r2SCAN+rVV10 predicts that Cmcm ScGe(010) on P42/mnm RuO2(110) has an interface separation energy of 3.22 J/m², a minimum atom–atom distance between film and substrate of 2.00 angstrom and a contact potential difference V$_{CPD}$ of -2.46 eV. r2SCAN+rVV10 gives Fm-3m HoTe(100) on Pm-3m YPd3(100) an interface separation energy of 2.52 J/m², a minimum atom–atom distance between film and substrate of 2.50 angstrom and a contact potential difference V$_{CPD}$ of -1.44 eV. r2SCAN+rVV10 gives bcc Li(111) grown on L12 NbRh$_3$(111), coincidence cell 4 an interface separation energy of 2.56 J/m², a minimum atom–atom distance between film and substrate of 2.47 angstrom and a contact potential difference V$_{CPD}$ of -2.15 eV. r2SCAN+rVV10 predicts that rock-salt LuN(100) grown on cubic C(100), coincidence cell 3 has an interface separation energy of 0.877 J/m², a minimum atom–atom distance between film and substrate of 2.59 angstrom and an interfacial dipole energy of -1.84 eV. r2SCAN+rVV10 gives tetragonal Ta$_2$Ni(211) grown on cubic CoSi$_2$(111) an interface separation energy of 4.67 J/m², a minimum atom–atom distance between film and substrate of 2.35 angstrom and a contact potential difference V$_{CPD}$ of -0.959 eV. r2SCAN+rVV10 gives Pm-3n V3Sb(100) on Ccce AuSn4(001) an interface separation energy of 2.45 J/m², a minimum atom–atom distance between film and substrate of 2.65 angstrom and a contact potential difference V$_{CPD}$ of -0.841 eV. r2SCAN+rVV10 predicts that P63/mmc WS2(0001) on C2/m As2Te3(201) has an interface separation energy of 0.236 J/m², a minimum atom–atom distance between film and substrate of 3.40 angstrom and an interfacial dipole energy of 0.0879 eV. r2SCAN+rVV10 predicts that bcc W(110) grown on L21 Co$_2$MnAl(110) has an interface separation energy of 5.43 J/m², a minimum atom–atom distance between film and substrate of 2.45 angstrom and a contact potential difference V$_{CPD}$ of -0.0335 eV.